{"formula": "hexagonal NdPO4", "sg": "P6222, no. 180", "xc": "r2SCAN", "constant-volume specific heat (Cv, 298 K) [J/g·K]": 0.421}
{"formula": "Ca3(BO3)As", "sg": "P63/mmc", "case": "at 600 K", "xc": "r2SCAN", "κ_lat [W/mK]": 1.7, "lattice thermal conductivity κ_l in the absence of isotopic disorder [W/mK]": 1.7, "phonon thermal conductivity for a grain size of 100 nm [W/mK]": 1.5, "lattice thermal diffusivity α_L [mm²/s]": 0.76, "volumetric heat capacity at constant volume [MJ/(m³ K)]": 2.22, "heat-capacity-weighted anharmonic linewidth-to-frequency ratio in percent": 6.6}
{"formula": "monoclinic SrCrP2O7", "sg": "P21/c, no. 14", "case": "at T = 300 K", "xc": "r2SCAN+U", "median free path ℓ of the phonons that carry heat [nm]": 22, "median group velocity v_g of the heat carriers [km/s]": 2.9, "thermal-conductivity-weighted median phonon lifetime [ps]": 6.3}
{"formula": "monoclinic BaAg2SiTe3S", "sg": "Cm, no. 8", "case": "n-type carriers", "xc": "r2SCAN + spin-orbit coupling", "remark": "The undoped crystal's own electrons and holes change the coefficient by 10 μV/K or more up to 10¹⁸ per cm³ at 900 K, and the second set's often at heavier doping and lower temperature too. Those values hang on the gap, and on giving electrons and holes the same relaxation time. r2SCAN usually makes a gap too narrow. HSE06 gives these bands a gap of 1.28 eV", "maximum PF/τ at room temperature [×10¹⁰ W/(m K² s)]": 5.3, "maximum PF/τ at 600 K [×10¹⁰ W/(m K² s)]": 17, "maximum PF/τ at 900 K [×10¹⁰ W/(m K² s)]": 30}